[ωB97M-V//ωB97X-D3(BJ)] gaseous BCl3(thf), name: trichloro(tetrahydrofuran)boron (remark: not checked against measurements): vertical ionization energy = 10.21 eV, adiabatic ionization energy = 9.62 eV, adiabatic electron affinity (the anion is rearranged) = 1.54 eV, anion vertical detachment energy (the anion is rearranged) = 4.64 eV
[B2GP-PLYP-D3(BJ)//ωB97X-D3(BJ)] gaseous InEt, name: ethylindium (remark: not checked against measurements): vertical ionization energy = 7.18 eV, adiabatic ionization energy = 6.88 eV, vertical electron affinity = 0.11 eV
[PBE0-D3(BJ)//ωB97X-D3(BJ)] gaseous CrO2, name: chromium dioxide (remark: not checked against measurements; the double hybrid and the other functionals disagree): vertical ionization energy = 10.27 eV
[CCSD(T)//ωB97X-D3(BJ)] gaseous VS, name: vanadium monosulfide (remark: not checked against measurements): vertical ionization energy = 7.59 eV, adiabatic ionization energy = 7.55 eV, vertical electron affinity = 1.27 eV